Computed values

| Formula | Symmetry | System | Functional | Remark | Result |
|---|---|---|---|---|---|
| bixbyite In2O3 | Ia-3 | interstitial O next to interstitial O, charge -2, C1 symmetry, local vibrational mode: the highest of 5, mainly a stretch of O-O | HSE06 at r2SCAN's lattice | its lab check passed, but had no case like this | harmonic mode frequency ω (80-site supercell, Brillouin zone sampled at one point) 993 1/cm |
| amorphous WSi2 with one added Li atom | - | relaxed from the largest voids, mean over sites | r2SCAN | a learned potential made the glass | Bader charge of Li at rest 0.84 e; volume of the Bader basin of Li at its resting site 2.9 Å³; magnetic moment of Li at its equilibrium site 0 Bohr magnetons; shortest Li–X distance (X = any atom), relaxed geometry 2.40 Å |